Relaxed structures from a DFT study of interstitial Cu at the Sb core of the 30° Shockley partial in AlSb (F-43m)

They can include metastable forms and reference structures, such as a clean host or a free molecule. Learned potentials proposed many of the starting structures, and made any amorphous part.

The defect in the dipole's cell (Al288CuSb288, charge -2, net moment 1 μB), relaxed in r2SCAN:
577
Lattice="23.3494 -21.4254 1.0394 22.1577 21.4254 -0.9375 0 0 17.4789" pbc="T T T"
Sb 13.636 10.274 -0.385
Al 31.311 11.163 -0.354
Al 13.651 7.586 -0.32
Sb 28.808 10.235 -0.258
Al 16.175 11.145 -0.257
Sb 18.75 6.685 -0.202
Sb 26.326 6.669 -0.183
Al 21.276 7.564 -0.174
Al 28.84 7.563 -0.247
Sb 21.246 10.239 -0.192
Al 23.77 11.128 -0.193
Sb 16.191 13.824 -0.232
Sb 23.772 13.803 -0.159
Al 18.73 14.703 -0.16
Al 26.292 14.701 -0.206
Sb 23.886 3.101 -0.091
Al 18.818 4.008 -0.128
Al 26.397 3.996 -0.12
Sb 18.79 17.377 -0.069
Sb 26.321 17.375 -0.133
Al 24.014 0.427 0.037
Al 16.488 0.452 0.025
Al 21.329 18.281 -0.049
Sb 14.001 -0.453 0.075
Al 14.1 -3.126 0.23
Al 29.271 -3.127 0.257
Sb 31.916 -7.564 0.437
Al 11.65 -6.703 0.423
Sb 11.607 -4.037 0.351
Sb 34.464 -3.911 0.418
Al 34.447 -6.615 0.532
Sb 9.145 -7.606 0.611
Al 6.678 -3.139 0.709
Al 37.024 -3.065 0.908
Al 4.317 0.493 1.001
Sb 6.761 -0.473 1.083
Sb 44.87 -0.465 1.178
Al 42.383 0.448 1.237
Sb 37.187 -0.404 1.362
Sb 4.66 3.147 1.357
Al 7.24 4.018 1.559
Al 37.586 4.083 1.613
Sb 7.264 6.698 1.584
Sb 37.629 6.746 1.646
Al 9.818 7.556 1.742
Sb 35.079 3.258 1.804
Al 32.6 7.618 1.786
Sb 32.583 10.275 1.797
Al 12.356 11.177 1.777
Sb 12.48 3.111 1.892
Sb 14.937 6.696 1.891
Sb 30.107 6.676 1.927
Sb 17.445 10.253 1.941
Al 27.545 11.123 1.935
Al 15.001 4.017 1.986
Al 30.167 4 1.999
Sb 22.543 6.669 2.018
Al 17.469 7.575 1.971
Al 25.062 7.557 2.002
Sb 25.028 10.23 1.987
Al 19.977 11.134 1.991
Sb 19.988 13.81 2.026
Sb 27.534 13.792 1.965
Al 22.518 14.702 2.037
Sb 32.74 -0.458 2.116
Sb 20.096 3.112 2.075
Sb 27.663 3.101 2.068
Al 22.614 3.994 2.084
Sb 22.568 17.378 2.124
Al 25.097 18.29 2.082
Sb 10.285 -0.475 2.205
Sb 25.308 -0.471 2.221
Sb 17.735 -0.449 2.236
Al 20.24 0.439 2.219
Al 27.816 0.427 2.181
Al 12.739 0.462 2.241
Sb 20.408 -18.298 2.401
Al 22.935 -17.399 2.378
Sb 15.359 -4.02 2.421
Sb 22.932 -4.025 2.369
Al 17.862 -3.122 2.364
Al 25.454 -3.144 2.384
Sb 23.005 -14.722 2.458
Al 17.985 -13.804 2.502
Al 25.538 -13.838 2.486
Sb 25.559 -11.158 2.503
Sb 17.985 -11.133 2.518
Al 20.504 -10.253 2.484
Sb 20.475 -7.579 2.454
Sb 28.08 -7.598 2.52
Al 15.419 -6.69 2.501
Al 22.997 -6.699 2.452
Sb 30.566 -4.019 2.486
Al 10.346 -3.13 2.533
Al 33.091 -3.081 2.534
Al 12.936 -10.25 2.618
Al 28.093 -10.278 2.572
Sb 12.908 -7.582 2.604
Al 30.61 -6.696 2.597
Al 35.051 0.719 2.614
Sb 33.179 -11.173 2.719
Sb 35.72 -7.551 2.75
Al 7.89 -6.739 2.818
Sb 7.882 -4.081 2.857
Al 38.268 -6.698 2.983
Sb 38.321 -4.019 3.068
Al 40.883 -3.143 3.163
Sb 3.099 -0.451 3.195
Al 0.602 0.448 3.291
Al 8.058 0.422 3.331
Sb 41.134 -0.474 3.399
Al 38.643 0.401 3.501
Sb 8.486 3.072 3.746
Sb 38.809 3.102 3.748
Al 36.371 7.635 3.841
Al 11.077 3.906 4.006
Al 33.877 4.182 3.999
Sb 11.084 6.615 3.956
Sb 33.839 6.821 3.982
Sb 13.619 10.248 3.986
Al 31.325 11.124 4.004
Al 13.618 7.551 4.051
Al 28.843 7.563 4.117
Sb 28.808 10.231 4.107
Al 16.158 11.135 4.115
Sb 16.175 13.82 4.141
Sb 16.286 3.113 4.199
Sb 31.435 3.104 4.171
Al 18.81 4 4.244
Al 26.395 3.99 4.246
Sb 18.742 6.676 4.168
Sb 26.33 6.663 4.183
Al 21.269 7.557 4.197
Sb 21.24 10.233 4.177
Al 23.765 11.121 4.176
Sb 23.768 13.796 4.21
Al 18.716 14.698 4.213
Al 26.29 14.691 4.167
Sb 26.322 17.364 4.243
Al 31.524 0.408 4.326
Sb 23.886 3.098 4.277
Sb 18.767 17.374 4.31
Al 21.305 18.278 4.322
Sb 21.526 -0.46 4.406
Sb 29.026 -0.469 4.41
Al 16.452 0.442 4.406
Al 24.034 0.425 4.393
Al 21.653 -3.132 4.539
Sb 13.953 -0.468 4.456
Sb 24.183 -18.298 4.557
Al 19.156 -17.402 4.603
Al 26.731 -17.405 4.588
Al 21.748 -13.831 4.65
Sb 24.268 -7.595 4.649
Al 19.205 -6.689 4.634
Sb 19.14 -4.017 4.553
Sb 26.736 -4.041 4.595
Al 14.091 -3.139 4.606
Al 29.258 -3.132 4.636
Sb 19.226 -14.721 4.673
Sb 26.801 -14.724 4.677
Sb 21.762 -11.153 4.669
Al 24.29 -10.273 4.685
Al 16.723 -10.244 4.708
Sb 16.691 -7.576 4.68
Al 26.798 -6.717 4.693
Sb 11.588 -4.016 4.74
Al 29.343 -13.842 4.796
Sb 29.372 -11.156 4.778
Sb 14.209 -11.13 4.785
Sb 31.92 -7.564 4.808
Al 11.643 -6.692 4.797
Sb 34.481 -3.91 4.784
Al 31.911 -10.26 4.881
Al 34.453 -6.616 4.9
Sb 9.155 -7.646 4.963
Al 6.687 -3.166 5.096
Al 35.108 0.719 5.228
Al 37.062 -3.1 5.258
Al 4.357 0.44 5.414
Sb 6.83 -0.505 5.467
Sb 44.814 -0.465 5.55
Al 42.32 0.447 5.631
Sb 37.419 -0.473 5.712
Sb 4.637 3.11 5.734
Al 7.203 3.974 5.912
Al 37.611 4.087 5.947
Sb 7.26 6.66 5.952
Sb 37.635 6.749 6.003
Sb 35.122 3.235 6.128
Al 9.809 7.53 6.114
Al 12.348 11.166 6.147
Sb 12.422 3.056 6.245
Al 32.591 7.63 6.195
Sb 32.576 10.285 6.192
Al 14.957 3.979 6.347
Al 30.157 4.005 6.336
Sb 14.913 6.664 6.259
Sb 30.1 6.68 6.297
Al 17.448 7.554 6.337
Sb 17.432 10.234 6.307
Al 27.537 11.099 6.304
Sb 27.521 13.761 6.335
Sb 20.095 3.107 6.444
Sb 27.655 3.1 6.437
Sb 22.54 6.661 6.386
Al 25.059 7.545 6.368
Sb 25.019 10.215 6.355
Al 19.965 11.117 6.359
Sb 19.977 13.793 6.391
Al 22.505 14.685 6.403
Al 25.068 18.267 6.447
Sb 32.959 -0.397 6.472
Al 22.613 3.988 6.453
Sb 22.545 17.36 6.484
Sb 17.751 -0.456 6.589
Sb 25.28 -0.476 6.603
Al 12.672 0.408 6.636
Al 20.252 0.435 6.575
Al 27.775 0.427 6.578
Sb 22.926 -4.028 6.74
Al 17.868 -3.127 6.728
Sb 20.397 -18.299 6.777
Al 22.931 -17.403 6.756
Sb 23.004 -14.724 6.831
Sb 20.472 -7.58 6.824
Al 22.994 -6.701 6.823
Sb 15.368 -4.03 6.787
Al 25.447 -3.146 6.757
Al 17.989 -13.801 6.868
Al 25.541 -13.844 6.867
Sb 25.562 -11.162 6.879
Sb 17.984 -11.132 6.887
Al 20.503 -10.253 6.854
Sb 28.091 -7.6 6.898
Al 15.422 -6.699 6.869
Sb 30.59 -3.999 6.852
Al 33.121 -3.047 6.893
Al 12.94 -10.27 6.981
Al 28.101 -10.287 6.959
Sb 12.917 -7.61 6.957
Al 30.621 -6.684 6.967
Al 10.387 -3.273 7.027
Sb 33.174 -11.193 7.089
Sb 35.712 -7.56 7.122
Al 7.887 -6.811 7.168
Sb 7.896 -4.176 7.199
Al 38.258 -6.7 7.363
Sb 10.418 -0.684 7.431
Sb 38.3 -4.018 7.465
Al 40.859 -3.135 7.545
Sb 3.046 -0.476 7.548
Al 0.578 0.449 7.635
Al 8.061 0.386 7.698
Sb 41.043 -0.457 7.811
Al 38.543 0.479 7.956
Sb 8.491 3.028 8.096
Sb 38.79 3.154 8.131
Al 36.373 7.613 8.208
Al 33.874 4.054 8.342
Sb 11.079 6.591 8.326
Sb 33.863 6.724 8.342
Al 11.079 3.876 8.387
Al 13.61 7.538 8.42
Sb 13.615 10.237 8.354
Al 31.306 11.14 8.389
Sb 31.397 3.129 8.53
Sb 18.736 6.67 8.534
Al 28.837 7.552 8.492
Sb 21.228 10.22 8.546
Sb 28.802 10.221 8.481
Al 16.155 11.122 8.483
Al 23.752 11.1 8.545
Sb 16.178 13.805 8.507
Al 26.258 14.647 8.533
Al 31.604 0.466 8.614
Sb 16.278 3.103 8.558
Sb 23.887 3.097 8.648
Al 18.8 3.995 8.607
Al 26.397 3.991 8.619
Sb 26.323 6.662 8.555
Al 21.263 7.548 8.564
Sb 23.74 13.768 8.58
Al 18.717 14.69 8.579
Sb 26.259 17.303 8.605
Sb 29.097 -0.46 8.746
Sb 18.774 17.366 8.669
Al 21.31 18.271 8.69
Sb 14.02 -0.471 8.814
Sb 21.514 -0.463 8.779
Al 16.5 0.434 8.772
Al 24.018 0.424 8.772
Sb 24.186 -18.304 8.931
Sb 19.135 -4.02 8.925
Al 21.648 -3.134 8.91
Al 19.155 -17.394 8.98
Al 26.743 -17.43 8.979
Sb 19.222 -14.715 9.045
Al 21.746 -13.83 9.022
Sb 21.762 -11.151 9.04
Sb 24.27 -7.592 9.018
Al 19.2 -6.692 9.004
Sb 26.744 -4.034 8.962
Al 14.107 -3.146 8.972
Al 29.269 -3.127 8.998
Sb 26.807 -14.748 9.055
Al 16.716 -10.254 9.079
Al 24.29 -10.27 9.056
Sb 16.686 -7.584 9.053
Al 26.801 -6.713 9.062
Al 29.363 -13.907 9.194
Sb 29.379 -11.205 9.16
Sb 14.202 -11.147 9.157
Sb 31.914 -7.576 9.178
Al 11.68 -6.811 9.19
Sb 11.67 -4.183 9.153
Sb 34.462 -3.916 9.158
Al 31.907 -10.276 9.25
Al 34.444 -6.622 9.272
Al 6.603 -3.243 9.35
Sb 9.144 -7.635 9.353
Al 37.023 -3.067 9.648
Sb 6.691 -0.633 9.707
Al 4.287 0.391 9.77
Sb 44.844 -0.474 9.909
Al 42.365 0.446 9.972
Sb 37.19 -0.406 10.101
Sb 4.651 3.055 10.12
Al 7.254 3.819 10.335
Al 37.584 4.084 10.353
Sb 7.284 6.55 10.355
Sb 37.625 6.747 10.386
Sb 35.078 3.257 10.544
Al 9.809 7.512 10.484
Al 32.596 7.616 10.531
Sb 32.579 10.272 10.548
Al 12.346 11.16 10.514
Sb 12.438 3.036 10.625
Sb 14.919 6.665 10.626
Al 14.958 3.977 10.71
Al 30.166 3.998 10.74
Sb 30.104 6.673 10.669
Al 25.059 7.549 10.741
Al 17.451 7.555 10.706
Sb 17.433 10.236 10.68
Sb 25.02 10.219 10.726
Al 19.965 11.119 10.73
Al 27.539 11.105 10.675
Sb 27.518 13.77 10.705
Sb 20.093 3.109 10.808
Sb 27.662 3.099 10.808
Al 22.611 3.991 10.82
Sb 22.54 6.663 10.755
Sb 19.973 13.796 10.765
Al 22.502 14.684 10.777
Al 25.067 18.257 10.82
Sb 10.187 -0.591 10.863
Sb 32.74 -0.46 10.856
Al 27.814 0.427 10.922
Sb 22.541 17.359 10.862
Sb 17.767 -0.457 10.97
Sb 25.305 -0.47 10.961
Al 12.664 0.358 10.971
Al 20.26 0.438 10.954
Sb 20.406 -18.3 11.144
Al 22.935 -17.404 11.127
Sb 22.929 -4.024 11.109
Al 17.872 -3.129 11.106
Al 25.451 -3.141 11.123
Sb 23.005 -14.726 11.201
Al 17.981 -13.804 11.243
Al 25.542 -13.848 11.234
Sb 25.559 -11.167 11.246
Al 20.5 -10.252 11.224
Sb 20.472 -7.579 11.194
Al 15.426 -6.699 11.243
Al 22.994 -6.698 11.191
Sb 15.372 -4.029 11.164
Sb 30.564 -4.023 11.225
Sb 17.981 -11.133 11.259
Al 28.1 -10.302 11.323
Sb 28.082 -7.615 11.265
Al 30.608 -6.702 11.336
Al 10.382 -3.196 11.283
Al 33.089 -3.084 11.274
Al 12.948 -10.297 11.37
Sb 12.937 -7.646 11.369
Al 35.053 0.717 11.353
Sb 33.171 -11.207 11.456
Sb 35.714 -7.565 11.488
Sb 7.875 -4.115 11.521
Al 7.876 -6.778 11.561
Al 38.263 -6.706 11.721
Sb 38.318 -4.026 11.808
Al 40.88 -3.147 11.906
Sb 3.026 -0.49 11.936
Cu 7.505 -1.303 12.015
Al 0.56 0.445 12.026
Sb 41.133 -0.477 12.143
Al 38.643 0.399 12.243
Sb 38.806 3.101 12.487
Sb 8.628 3.007 12.598
Al 36.373 7.626 12.591
Al 33.876 4.18 12.74
Sb 11.118 6.646 12.699
Sb 33.838 6.819 12.725
Sb 13.629 10.262 12.724
Al 11.151 3.953 12.771
Al 13.642 7.572 12.788
Al 31.318 11.136 12.752
Sb 16.285 3.115 12.925
Sb 31.434 3.103 12.912
Sb 18.743 6.676 12.903
Sb 26.329 6.664 12.924
Al 21.269 7.556 12.933
Al 28.842 7.563 12.859
Sb 21.238 10.23 12.915
Sb 28.806 10.232 12.851
Al 16.166 11.144 12.854
Al 23.762 11.116 12.916
Sb 16.179 13.826 12.881
Sb 23.76 13.787 12.95
Al 26.28 14.679 12.908
Sb 23.884 3.1 13.016
Al 18.808 4 12.975
Al 26.394 3.991 12.987
Al 18.719 14.7 12.955
Sb 26.307 17.344 12.971
Al 8.967 0.373 13.107
Al 16.484 0.445 13.124
Al 24.036 0.428 13.135
Al 31.523 0.407 13.066
Sb 18.77 17.376 13.053
Al 21.308 18.278 13.068
Sb 14.001 -0.468 13.16
Sb 21.529 -0.458 13.152
Sb 29.025 -0.469 13.15
Sb 24.19 -18.306 13.303
Al 19.152 -17.402 13.343
Al 26.751 -17.431 13.341
Sb 19.143 -4.017 13.299
Sb 26.734 -4.038 13.332
Al 14.095 -3.138 13.34
Al 21.655 -3.13 13.282
Sb 19.222 -14.722 13.412
Sb 26.808 -14.747 13.419
Al 21.744 -13.831 13.388
Sb 21.758 -11.152 13.408
Al 24.286 -10.27 13.42
Sb 16.694 -7.576 13.427
Sb 24.265 -7.593 13.386
Al 19.207 -6.688 13.378
Al 26.795 -6.714 13.426
Al 29.257 -3.132 13.374
Sb 29.383 -11.212 13.521
Sb 14.214 -11.142 13.547
Al 16.723 -10.244 13.453
Sb 31.918 -7.575 13.544
Al 11.656 -6.738 13.539
Sb 11.613 -4.082 13.473
Sb 34.48 -3.915 13.522
Al 29.37 -13.917 13.551
Al 31.909 -10.275 13.616
Al 34.45 -6.622 13.637
Sb 9.146 -7.629 13.723
Al 6.647 -3.151 13.775
Al 37.062 -3.102 13.998
Al 35.11 0.716 13.968
Al 4.357 0.433 14.081
Sb 44.813 -0.465 14.306
Sb 6.762 -0.563 14.385
Al 42.32 0.445 14.379
Sb 37.42 -0.475 14.454
Sb 4.684 3.094 14.48
Al 7.29 3.882 14.727
Al 37.611 4.083 14.69
Sb 7.29 6.598 14.729
Sb 37.637 6.745 14.751
Sb 35.122 3.232 14.867
Al 9.82 7.539 14.853
Al 32.591 7.635 14.936
Sb 32.576 10.291 14.934
Al 12.353 11.173 14.884
Sb 12.488 3.102 15.008
Sb 14.942 6.695 14.998
Sb 30.1 6.682 15.039
Sb 17.447 10.252 15.047
Al 27.546 11.121 15.047
Al 15.004 4.014 15.088
Al 30.157 4.007 15.077
Sb 22.544 6.669 15.125
Al 17.471 7.574 15.076
Al 25.063 7.556 15.109
Sb 25.027 10.228 15.096
Al 19.979 11.13 15.099
Sb 19.99 13.806 15.132
Sb 27.537 13.789 15.076
Al 22.518 14.699 15.144
Sb 32.959 -0.398 15.21
Sb 20.096 3.113 15.18
Sb 27.655 3.102 15.177
Al 22.614 3.994 15.192
Sb 22.571 17.373 15.227
Al 25.096 18.292 15.182
Sb 10.312 -0.49 15.301
Sb 25.279 -0.472 15.346
Sb 17.75 -0.448 15.331
Al 12.77 0.443 15.333
Al 20.253 0.441 15.319
Al 27.775 0.429 15.319
Sb 20.394 -18.301 15.515
Al 22.926 -17.403 15.491
Sb 15.364 -4.021 15.53
Sb 22.927 -4.025 15.482
Al 17.867 -3.121 15.471
Al 25.448 -3.143 15.495
Sb 23.001 -14.724 15.567
Al 17.988 -13.801 15.609
Al 25.537 -13.839 15.593
Sb 25.561 -11.158 15.609
Sb 17.986 -11.132 15.63
Al 20.503 -10.251 15.595
Sb 20.474 -7.579 15.567
Sb 28.091 -7.596 15.624
Al 15.422 -6.691 15.612
Al 22.994 -6.699 15.562
Sb 30.59 -3.999 15.588
Al 10.351 -3.152 15.636
Al 33.121 -3.047 15.63
Al 12.939 -10.263 15.736
Al 28.099 -10.282 15.674
Sb 12.917 -7.601 15.719
Al 30.622 -6.684 15.7
Sb 33.177 -11.187 15.827
Sb 35.714 -7.554 15.861
Al 7.892 -6.733 15.926
Sb 7.872 -4.078 15.939
Al 38.261 -6.696 16.103
Sb 38.303 -4.014 16.206
Al 40.864 -3.133 16.287
Sb 3.086 -0.448 16.273
Al 0.605 0.452 16.38
Sb 41.048 -0.456 16.559
Al 38.546 0.476 16.699
Sb 38.791 3.151 16.872
Sb 8.631 3.058 16.979
Al 36.374 7.617 16.953
Al 11.157 3.985 17.14
Al 33.875 4.054 17.081
Sb 11.124 6.673 17.069
Sb 33.865 6.724 17.079
Sb 16.297 3.124 17.306
Sb 31.399 3.129 17.269
Al 8.987 0.4 17.408
Al 31.606 0.466 17.352
Sb 21.508 -0.459 17.526
Sb 29.099 -0.46 17.484
Sb 24.191 -18.296 17.662
Al 19.155 -17.395 17.718
Al 26.742 -17.405 17.683
Al 19.201 -6.689 17.746
Sb 19.134 -4.016 17.667
Sb 26.745 -4.031 17.698
Al 21.648 -3.131 17.652
Sb 19.223 -14.716 17.784
Sb 26.803 -14.724 17.779
Al 21.746 -13.829 17.758
Sb 21.764 -11.151 17.777
Al 24.291 -10.268 17.789
Al 16.718 -10.249 17.82
Sb 16.687 -7.579 17.794
Sb 24.272 -7.59 17.755
Al 26.802 -6.709 17.792
Al 29.35 -13.851 17.893
Sb 29.374 -11.163 17.879
Sb 14.203 -11.14 17.907
Al 31.91 -10.26 17.984
